Simulation summary

According to scalar-relativistic ωB97M-V, an isolated Na⁰–K⁰ atom pair (lowest-energy state found, with respect to the isolated atoms) (remark: not checked against measurements) has a V(r = 0.125 Å) of 10550.3 eV, a V(r = 0.15 Å) of 7731.5 eV, a V(r = 0.2 Å) of 4491.2 eV, a V(r = 0.25 Å) of 2819.4 eV, a V(r = 0.3 Å) of 1894.4 eV and a V(r = 0.35 Å) of 1351.0 eV.

At the PBEsol ΔSCF on r2SCAN+rVV10 geometries level, a surface Mo atom (bonded to O and 10 Mo, and to O of the adsorbate; 1.1 Å below the adsorbate-free surface's top heavy atom) beside intact adsorbed MeOH on Mo(110), with half a layer of O in threefold hollows (2×1) (coverage 0.89 per nm²) shows a BE(Mo 3d5/2) relative to the Fermi edge with single-line experimental calibration of 228.14 eV and an EB(Mo 3d5/2) − EB(substrate Mo 3d5/2) of 0.24 eV.

At the transition-state theory on r2SCAN+rVV10 level, the reaction O-H* + Ru(cymene)(chd) → O-Ru(chd)(cymene·H)* (Ru(cymene)(chd) = (1,3-cyclohexadiene)(p-cymene)ruthenium) on β-Si3N4(0001) with 6.0 × 10¹⁴ cm⁻² OH and 6.0 × 10¹⁴ cm⁻² NH (10 Pa gas pressure, 1.50 nm² cell) (remark: this method missed its lab check on sticking probabilities; a lower path may exist; the saddle may be that of another motion; the slab has a lower form; with estimated vibrations) shows a base-10 logarithm of the Arrhenius A factor for reaction from the adsorbed precursor state in s⁻¹ at 250 °C of 13.1 and a log k (base 10, k in s⁻¹) for the surface reaction from the adsorbed state at 250 °C of -2.7.

At the ωB97M-V//ωB97X-D3(BJ) level, CF3⁻ formation from gaseous Ta(CF3)Cl4 by electron-induced ion-pair dissociation, leaving TaCl4⁺ (remark: not checked against measurements) shows an Eth (thermochemical, 0 K) of 7.53 eV.

At the rev-vdW-DF2 level, the reaction Sc(CH3CH(CH2)CH3)Cp2* → ScCp2* + CH3CH(CH2)CH3* on Al/Sc-terminated Al3Sc(111) (remark: this method missed its lab check; a pose with a barely broken bond is lower) shows a forward activation barrier from the adsorbed reactant of 0.23 eV.

According to r2SCAN+rVV10, Sb_5 on the (101) surface of α-cristobalite SiO2 bearing 4.9 F atoms per nm² (lowest-energy non-flat-lying structure) has a minimum Sb–Sb distance within the cluster of 2.80 Å, a shortest bond length to surface F of 3.38 Å, a net atomic charge summed over the cluster, Bader method of 0.10 e, a net spin magnetization of the cluster by Hirshfeld partitioning of 1.0 μB and a metal–support adhesion energy of the whole cluster, with the free cluster held in its adsorbed shape (positive if bound) of 0.53 eV.

According to RPBE//rev-vdW-DF2, the reaction SiHCl* → SiCl* + H* on Si-terminated hexagonal MoSi2(10-11) (remark: not checked against measurements) has a reaction energy with each species adsorbed separately of -0.48 eV.

At the r2SCAN level, V_N in the a-SiO2/TaN(001) stack (two TaN(001) electrodes, O excess of 4.0 nm⁻²) (4.4 Å into the electrode, measured from interface 1, bonded to 6×Ta, 8.0×10¹³/cm²) (remark: one site in one model; not checked against measurements) shows an E^f at EF of the metal electrode, vs. N2 molecules of 0.31 eV.